Computed values

rev-vdW-DF2 run on MoH2 on Si-terminated hexagonal MoSi2(10-11) (remark: this method missed its lab check; the surface itself rearranges; an adsorbed atom has sunk below the surface) finished: reaction energy for formation from Mo(s) and H2(g) = 0.42 eV
r²SCAN run on In-Ga-Zn oxide (amorphous, 1:1:4 metal atomic ratio), Zn atom (bonded to 4 O; 3.73 Å from the defect) at an O vacancy (charge +2; the missing O was bonded to 1 Ga and 3 Zn; nearest metals Zn at 1.8 Å, Zn at 2.3 Å, Zn at 2.3 Å, Ga at 2.3 Å and Ga at 3.2 Å) (remark: such values missed their lab check; a learned potential made the glass; includes a lasting rearrangement of the glass; the sign means little, as η is near 1) finished: C_Q (e²qQ/h) of ⁶⁷Zn = -21.3 MHz, EFG tensor asymmetry = 0.90
r2SCAN+rVV10 on r2SCAN geometries run on Ir interstitial in a-Al2O3, +1 charge state, average over supercells (remark: not checked against measurements; a learned potential made the glass; a lower path may be missing; a saddle is unconfirmed) finished: barrier for 10 Å migration out of its deepest site = 3.36 eV
B3LYP-D4/C-PCM run on second intermediate in the aqueous cleavage of the Si-N bond of Si(OH)3-NHSi(OH)3 (a cluster model of silicon nitride) by water, 3 further explicit waters, in pure water, associative path; at this point: adduct finished: Si-N bond distance (bond to the leaving group) = 2.076 Å
rev-vdW-DF2 run on atomic O adsorbed on Ni/Si-terminated NiSi(010) (axes b < a < c) finished: smallest bond length between O of the adsorbate and Si of the surface = 1.72 Å
r2SCAN+rVV10 run on bare molybdenum(110), reaction Mo(NtBu)2(NMe2)2 → Mo(NtBu)2(NMe2)* + NMe2* (Mo(NtBu)2(NMe2)2 = bis(tert-butylimido)bis(dimethylamido)molybdenum) at a full inhibitor layer of acetylacetone (enol) (bound by Hacac → C5H7O2* + ½ H2; 3.3 per nm²), less one molecule per cell,, cell footprint 1.54 nm² (remark: not checked against measurements) finished: apparent barrier (transition state vs. separated reactants) = 0.82 eV, reaction barrier from the adsorbed state = 1.78 eV, shift of the transition-state energy by the inhibitor, inhibited less uninhibited surface, each at its best site = 5.47 eV
transition-state theory with Eckart tunneling on PBE0-D3(BJ)//ωB97X-D3(BJ) run on the gas-phase oxidative addition Rh(C2H4)(acac) + CH3CH2I → Rh(C2H4)(C2H5)(acac)I, acac: acetylacetonate (remark: the same calculation in ωB97M-V missed its lab check on rates; overstated, as the saddle lies below the reactants; may be far slower at low pressure; backside and radical paths weren't searched) finished: log10 of the high-pressure-limit rate constant (cm³ molecule⁻¹ s⁻¹) at 100 °C = -11.7, log10 of the high-pressure-limit rate constant (cm³ molecule⁻¹ s⁻¹) at 200 °C = -12.5, log10 of the high-pressure-limit rate constant (cm³ molecule⁻¹ s⁻¹) at 300 °C = -13.1, log10 of the high-pressure-limit rate constant (cm³ molecule⁻¹ s⁻¹) at 400 °C = -13.4
ωB97M-V/SMD//B3LYP-D4 run on second transition state in the aqueous cleavage of the Si-N bond of Si(OH)3-N(SiH3)2 (a cluster model of silicon nitride) by NH2OH (by its O), 3 further explicit waters, etchant at 1 mol/L, associative path; at this point: H transfer finished: Wiberg bond order between the central Si and the leaving N = 0.46, intrinsic atomic orbital (IAO) charge on the Si center = 1.82 e, IAO atomic charge on the departing N atom = -1.22 e
RPBE run on Σ7 (21-30)[0001] symmetric tilt grain boundary in hcp Ru (remark: not checked against measurements) finished: interfacial work of separation = 4.49 J m-2
ωB97X-D3(BJ) run on oxidative addition IrCl(CO)3(g) + H2O(g) → IrH(OH)Cl(CO)3(g) finished: net atomic charge of Ir in the product from Hirshfeld population analysis = 0.18 e
harmonic transition-state theory on rev-vdW-DF2 run on splitting of surface-bound SiH2N(C(CH3)(NCH3))(CH3) into surface-bound SiHN(C(CH3)(NCH3))(CH3) and one hydrogen adatom on the (111) face of copper (remark: this method missed its lab check on barriers) finished: base-10 logarithm of the forward reaction rate constant in s⁻¹ at 200 °C = 8.2, base-10 logarithm of the forward reaction rate constant in s⁻¹ at 300 °C = 9.1, base-10 logarithm of the forward reaction rate constant in s⁻¹ at 400 °C = 9.7, log10 kb (s⁻¹ per site, unit coverages) at 300 °C = 11.1
r²SCAN run on amorphous oxide of Ga and Zn in the atomic ratio 5:1, O atom (bonded to 2 Ga; 2.74 Å from the defect) at interstitial H (charge -1; as H on metal; nearest metals Ga at 1.6 Å, Ga at 2.5 Å, Ga at 2.8 Å, Ga at 3.0 Å and Ga at 3.3 Å) (remark: such values missed their lab check; a learned potential made the glass; usually not the lowest form at this charge; the sign means little, as η is near 1) finished: nuclear quadrupole coupling constant C_Q of ¹⁷O = -5.26 MHz, EFG tensor asymmetry = 0.92